Formula, Case, Method, Remark, Result
a-SiO2 (4.1 OH/nm²), "reaction O-H* + Ru(chd)(CO)3 → O-Ru(CO)3(chd·H)* (Ru(chd)(CO)3 = tricarbonyl(1,3-cyclohexadiene)ruthenium) at a full inhibitor layer of acetic acid (bound by AcOH + OH* → C2H3O2* + H2O; 3.4 per nm²), less one molecule per cell,, in-plane cell area 1.45 nm², pressure of the gas 10 Pa", transition-state theory on rev-vdW-DF2//r2SCAN+rVV10, "not checked against measurements; an unconfirmed saddle; one patch of a glass that a learned potential made; the product can fall back, so it assumes a further step that takes 1 s; the slab has a lower form; with estimated vibrations", "lg(r_net / s⁻¹) per site, competing pathways excluded, T = 150 °C -17.6; lg(r_net / s⁻¹) per site, competing pathways excluded, T = 250 °C -17.2; lg(r_net / s⁻¹) per site, competing pathways excluded, T = 350 °C -16.9"
a-HfO2 (6.7 OH/nm²), "reaction O-H* + WF6 → O-WF5* + HF, in-plane cell area 1.19 nm², pressure of the gas 10 Pa", transition-state theory on rev-vdW-DF2//r2SCAN+rVV10, this method missed its lab check on sticking probabilities; a higher saddle may lie on the way; a lower path may exist; includes a rearrangement of the surface; one patch of a glass that a learned potential made, "lg(r_net / s⁻¹) per site, competing pathways excluded, T = 150 °C 1.9; lg(r_net / s⁻¹) per site, competing pathways excluded, T = 250 °C 3.7; lg(r_net / s⁻¹) per site, competing pathways excluded, T = 350 °C 4.1; lg(r_net / s⁻¹) per site, competing pathways excluded, T = 450 °C 4.0"
clean (100) surface of TiN, "reaction MoF6 → MoF6* (between the inhibitors) at a full inhibitor layer of butanethiol (bound by BuSH → C4H9S* + ½ H2; 5.6 per nm²), less one molecule per cell,, in-plane cell area 1.78 nm², pressure of the gas 10 Pa", transition-state theory on r2SCAN+rVV10, "not checked against measurements; from a constrained structure, not a true saddle; the adsorbed precursor is ionized, so this holds only at about one per cell; the inhibitors move aside, over an unknown barrier; the reference layer relaxed to a lower form; the top may be a constrained point on the way into the layer; with estimated vibrations", "lg(r_net / s⁻¹) per site, competing pathways excluded, T = 250 °C 4.2; lg(r_net / s⁻¹) per site, competing pathways excluded, T = 400 °C 4.1; lg(r_net / s⁻¹) per site, competing pathways excluded, T = 550 °C 4.1"
a-Al2O3 (7.2 OH/nm²), "reaction [C4H10N]* + MoO2Cl2 → Cl* + [C4H10N]MoO2Cl at a full inhibitor layer of butylamine (bound by BuNH2 + OH* → C4H10N* + H2O; 3.6 per nm²), in-plane cell area 1.11 nm², pressure of the gas 10 Pa", transition-state theory on r2SCAN+rVV10, "not checked against measurements; from a constrained structure, not a true saddle; one patch of a glass that a learned potential made; the separated products may be too high; the slab has a lower form; with estimated vibrations", "lg(r_net / s⁻¹) per site, competing pathways excluded, T = 250 °C -5.9; lg(r_net / s⁻¹) per site, competing pathways excluded, T = 400 °C -4.8; lg(r_net / s⁻¹) per site, competing pathways excluded, T = 550 °C -4.0"
"amorphous Si3N4, surface groups: 4.3 NH2/nm² + 4.3 NH/nm²", "reaction Ru(chd)(CO)3 → Ru(chd)(CO)2* + CO (Ru(chd)(CO)3 = tricarbonyl(1,3-cyclohexadiene)ruthenium) at a full inhibitor layer of acetic acid (bound by AcOH + NH2* → C2H3O2* + NH3; 4.3 per nm²), less one molecule per cell,, in-plane cell area 1.16 nm², pressure of the gas 10 Pa", transition-state theory on r2SCAN+rVV10, not checked against measurements; an unconfirmed saddle; its edge-sharing tetrahedra may be unusually reactive; one patch of a glass that a learned potential made; the slab has a lower form; with estimated vibrations, "lg(r_net / s⁻¹) per site, competing pathways excluded, T = 150 °C -11.7; lg(r_net / s⁻¹) per site, competing pathways excluded, T = 250 °C -9.5; lg(r_net / s⁻¹) per site, competing pathways excluded, T = 350 °C -8.1"
bare Ru(0001), "reaction [C2H3O2]* + Ru(cymene)(chd) → [C2H3O2]Ru(cymene)* + chd (Ru(cymene)(chd) = (1,3-cyclohexadiene)(p-cymene)ruthenium) at a full inhibitor layer of acetic acid (bound by AcOH → C2H3O2* + ½ H2; 7.6 per nm²), less one molecule per cell,, 1.57 nm² cell, gas at 10 Pa", transition-state theory on rev-vdW-DF2//r2SCAN+rVV10, not checked against measurements; a spectator ligand has slipped on or left its metal; an unconfirmed saddle; with estimated vibrations, "lg(r_net / s⁻¹) per site, competing pathways excluded, T = 150 °C -30.9; lg(r_net / s⁻¹) per site, competing pathways excluded, T = 250 °C -25.0; lg(r_net / s⁻¹) per site, competing pathways excluded, T = 350 °C -21.1"
bare (110) face of tungsten, "reaction Ru(tmm)(CO)3 → Ru(tmm)(CO)2* + CO* (Ru(tmm)(CO)3 = tricarbonyl(trimethylenemethane)ruthenium) at a full inhibitor layer of (dimethylamino)trimethylsilane (bound by SiMe3(NMe2) → SiC5H14N* + ½ H2; 2.0 per nm²), in-plane cell area 1.48 nm², pressure of the gas 10 Pa", transition-state theory on r2SCAN+rVV10, "not checked against measurements; from a constrained structure, not a true saddle; the inhibitors move aside, over an unknown barrier; the rate leaves out the wait in a deeper state, so may be far too fast; the top may be a constrained point on the way into the layer; with estimated vibrations", "lg(r_net / s⁻¹) per site, competing pathways excluded, T = 150 °C -14.9; lg(r_net / s⁻¹) per site, competing pathways excluded, T = 250 °C -12.4; lg(r_net / s⁻¹) per site, competing pathways excluded, T = 350 °C -10.6"